Q: What does r2SCAN+rVV10 give for a gain peak (mostly the Si-H stretch of SiH bonded to three Si) in the infrared difference spectrum (after less before, reacting groups only, field normal to the surface, 20 cm-1 line width) of the step SiHCl3(g) → SiCl3* + H* (at two bonded surface atoms (bare Si and bare Si)) on otherwise H-terminated Si(110) (supercell cross-section 1.3 nm²) (remark: not checked against measurements; this method's intensities are noisy on Si and Ge, and weak ones by twofold or more; the product may have lower forms)?
A: The infrared intensity per cell of a single line as high as the gain peak is 11 km/mol.

Q: What does r2SCAN+rVV10 give for a gain peak (mostly the rock of CH3 bonded to N; the highest in wavenumber of 3 such) in the infrared difference spectrum (after less before, reacting groups only, field normal to the surface, 20 cm-1 line width) of the step Hf(NEtMe)4 → Hf(NEtMe)3* + NEtMe* on bare α-quartz SiO2(0001), closed by siloxane bridges (supercell cross-section 1.4 nm²) (remark: not checked against measurements; the product may have lower forms)?
A: The infrared intensity per cell of a single line as high as the gain peak is 5.8 km/mol.